| Formula | Symmetry | Method | Hole density-of-states effective mass (HSE06) [m_e] |
|---|---|---|---|
| Sr5Cd3Sb3F7 | P4/nmm | HSE06 with spin-orbit coupling where it matters, at 300 K | 0.73 |